Computed values

zb-BeO:Zn with Zn on 8.33% of cation sites, fully relaxed, single Be44Zn4O48 SQS by LDA (remark: not checked against measurements) => energy relative to the wurtzite phase 7.6 meV per formula unit
atomic Cl on the Si/Ti-terminated C54-TiSi2(131) surface, axes a < b < c, 1.4 Cl atoms/nm², most stable site by rev-vdW-DF2 => height of the chlorine atom over the uppermost atoms of the pristine surface 2.35 Å, Cl–Ti nearest-neighbour distance 2.23 Å, Bader charge on Cl -0.58 e